| Crystal | System | Method | Remark | Thermodynamic energy threshold E_thr at 0 K [eV] |
|---|---|---|---|---|
| CoCl2⁻ + H2O channel of dissociative attachment to CoCl2(OH2) in the gas phase | - | B2GP-PLYP-D3(BJ)//ωB97X-D3(BJ) | not checked against measurements; spin-contaminated | -1.99 |
| gas-phase dissociative ionization e⁻ + tBuSH → tBu⁺ + SH + 2 e⁻ | parent molecule: tert-butanethiol | r2SCAN-D4//ωB97X-D3(BJ) | not checked against measurements | 9.52 |
| gas-phase dissociative ionization e⁻ + ZnCl(Me-amd) → ZnCl⁺ + Me-amd + 2 e⁻ | Me-amd: N,N'-dimethylacetamidinato | PBE0-D3(BJ)//ωB97X-D3(BJ) | not checked against measurements | 12.53 |
| dissociative ionization of gaseous SiHFBr into SiHBr + F⁺ + 2 e⁻ by electron impact | - | PBE0-D3(BJ)//ωB97X-D3(BJ) | not checked against measurements | 22.53 |
| gas-phase dissociative electron attachment e⁻ + iPrCp → C8H10 (SMILES CC(C)C1=CC=C[C]1) + H⁻ | parent molecule: isopropylcyclopentadienyl radical | ωB97M-V//ωB97X-D3(BJ) | not checked against measurements | 4.12 |
| the gas-phase dissociative ionization e⁻ + C2F5CH=CH2 → CF3CF2CHCH⁺ (rearranged) + H + 2 e⁻ | parent molecule: 3,3,4,4,4-pentafluoro-1-butene | B2GP-PLYP-D3(BJ)//ωB97X-D3(BJ) | this method's mean absolute error is over its lab check's limit | 13.17 |
| gas-phase dissociative ionization e⁻ + SiMe2(iPr) → SiMe2 + iPr⁺ + 2 e⁻ | - | PBE0-D3(BJ)//ωB97X-D3(BJ) | not checked against measurements | 9.82 |
| gas-phase dissociative ionization e⁻ + Si(tBu)Cl2 → Si(tBu)Cl + Cl⁺ + 2 e⁻ | - | B2GP-PLYP-D3(BJ)//ωB97X-D3(BJ) | not checked against measurements | 16.34 |
| gas-phase ion-pair dissociation e⁻ + NbF4Cl → NbF4⁺ + Cl⁻ + e⁻ | - | r2SCAN-D4//ωB97X-D3(BJ) | not checked against measurements | 8.29 |
| gas-phase dissociative electron attachment e⁻ + GeMe3(StBu) → GeMe2(StBu) + CH3⁻ | - | B2GP-PLYP-D3(BJ)//ωB97X-D3(BJ) | not checked against measurements | 3.30 |
| gas-phase dissociative ionization e⁻ + MoCpF → MoCp + F⁺ + 2 e⁻ | - | PBE0-D3(BJ)//ωB97X-D3(BJ) | not checked against measurements | 23.81 |
| the gas-phase dissociative electron attachment e⁻ + MoCp2(OH) → MoCp(OH)⁻ + Cp | - | ωB97M-V//ωB97X-D3(BJ) | not checked against measurements | 2.90 |
| gas-phase dissociative electron attachment e⁻ + OiPr → Me2CO + H⁻ | parent molecule: isopropoxyl radical | CCSD(T)//ωB97X-D3(BJ) | not checked against measurements | -0.30 |
| gas-phase ion-pair dissociation e⁻ + GeF2Cl2 → GeF2Cl⁺ + Cl⁻ + e⁻ | - | ωB97M-V//ωB97X-D3(BJ) | not checked against measurements | 9.73 |
| the gas-phase dissociative ionization e⁻ + AlMe2(NSi2H6) → AlMe(NSi2H6)⁺ (rearranged) + CH3 + 2 e⁻ | - | r2SCAN-D4//ωB97X-D3(BJ) | not checked against measurements | 9.50 |
| dissociative attachment process e + SeCl3 → Cl⁻ + SeCl2 in the gas phase | - | ωB97M-V//ωB97X-D3(BJ) | not checked against measurements | -2.57 |
| the gas-phase dissociative electron attachment e⁻ + MoCl3(PMe3)2 → MoCl2(PMe3)2⁻ + Cl | - | r2SCAN-D4//ωB97X-D3(BJ) | not checked against measurements; a ground state's spin is unsure | 3.02 |
| MnI(CO)⁻ + CO channel of dissociative attachment to MnI(CO)2 in the gas phase | - | B2GP-PLYP-D3(BJ)//ωB97X-D3(BJ) | not checked against measurements; spin-contaminated | -0.44 |
| gas-phase reaction e + Se(SiH3)2 → SiH3⁺ + Se(SiH3) + 2e | - | B2GP-PLYP-D3(BJ)//ωB97X-D3(BJ) | not checked against measurements | 11.27 |
| gas-phase dissociative ionization e⁻ + NiPr → iPr⁺ + N + 2 e⁻ | parent molecule: isopropylnitrene | B2GP-PLYP-D3(BJ)//ωB97X-D3(BJ) | not checked against measurements | 10.33 |
| dissociative attachment process e + SnClBr2 → Br⁻ + SnClBr in the gas phase | - | r2SCAN-D4//ωB97X-D3(BJ) | not checked against measurements | -1.74 |
| gas-phase dissociative ionization e⁻ + Si(NMe2)(OMe)3 → Si(NMe2)(OMe)2⁺ + OCH3 + 2 e⁻ | - | PBE0-D3(BJ)//ωB97X-D3(BJ) | not checked against measurements | 10.66 |
| gas-phase dissociative electron attachment e⁻ + Fe(CO)4(NCMe) → Fe(CO)4⁻ + MeCN | NCMe: acetonitrile | r2SCAN-D4//ωB97X-D3(BJ) | not checked against measurements; the double hybrid and the other functionals disagree | -1.42 |
| gas-phase dissociative ionization e⁻ + SiMe3(SH) → SiMe2(SH) + CH3⁺ + 2 e⁻ | - | B2GP-PLYP-D3(BJ)//ωB97X-D3(BJ) | not checked against measurements | 13.55 |
| SiF⁻ + CF3 channel of dissociative attachment to Si(CF3)F in the gas phase | - | CCSD(T)//ωB97X-D3(BJ) | not checked against measurements | 2.20 |
| dissociative attachment process e + ClO2 → O⁻ + ClO in the gas phase | - | PBE0-D3(BJ)//ωB97X-D3(BJ) | not checked against measurements | 1.21 |
| Zr(NH2)2⁻ + NH2 channel of dissociative attachment to Zr(NH2)3 in the gas phase | - | B2GP-PLYP-D3(BJ)//ωB97X-D3(BJ) | not checked against measurements; spin-contaminated | 4.05 |
| NH2⁻ + HfF3 fragmentation channel in DEA to gaseous HfF3(NH2) | - | ωB97M-V//ωB97X-D3(BJ) | not checked against measurements | 4.00 |
| dissociative ionization of gaseous VBr2 into VBr + Br⁺ + 2 e⁻ by electron impact | - | ωB97M-V//ωB97X-D3(BJ) | not checked against measurements | 15.69 |
| the gas-phase dissociative ionization e⁻ + AlMe2(OMe) → AlMe2⁺ + OCH3 + 2 e⁻ | - | PBE0-D3(BJ)//ωB97X-D3(BJ) | not checked against measurements | 10.90 |
| the gas-phase dissociative electron attachment e⁻ + BMe(NMe3) → B(NMe3) + CH3⁻ | - | ωB97M-V//ωB97X-D3(BJ) | not checked against measurements | 3.60 |
| the gas-phase ion-pair formation e⁻ + SiH2(CO) → SiH(CO)⁺ + H⁻ + e⁻ | - | CCSD(T)//ωB97X-D3(BJ) | not checked against measurements | 10.28 |